crystal & space group & method & mean interband ε2 from 800 to 2500 nm \\
\hline
La3Zn2Al & P-3m1 & r2SCAN meta-GGA & 33 \\
V3Cr2Au & P4/mmm & r2SCAN meta-GGA & 36 \\
HfCd2In & P4/mmm & r2SCAN meta-GGA & 18 \\
Bi$_{2}$GaPd$_{3}$ & Cmc2$_{1}$, No. 36 & r2SCAN meta-GGA & 63 \\
Al$_{11}$GeZr$_{4}$ & Pmmm, No. 47 & r2SCAN meta-GGA & 26 \\
Pd5Ag2Sb & I4/mmm & r2SCAN meta-GGA & 42 \\
MoRu$_{3}$Sc$_{2}$ & Cmmm, No. 65 & r2SCAN meta-GGA & 33 \\
Ca2ZnN & Cmcm & r2SCAN meta-GGA & 11 \\
Zr2ZnIn5 & Pbam & r2SCAN meta-GGA & 23 \\
Mo2N & R-3m & r2SCAN meta-GGA & 26 \\
Au$_{5}$Cu$_{6}$Ni & Cmmm, No. 65 & r2SCAN meta-GGA & 34 \\
NdNi2Ge2 & I4/mmm, No. 139 & r2SCAN meta-GGA & 21 \\
Zr2Ni2Rh4B & I4/mmm & r2SCAN meta-GGA & 22 \\
Zr4ZnC2 & Cmcm & r2SCAN meta-GGA & 28 \\
InNiPtSc & F-43m, No. 216 & r2SCAN meta-GGA & 37 \\
Ge$_{3}$Ir$_{4}$La$_{2}$Ta & P-4m2, No. 115 & r2SCAN meta-GGA & 28 \\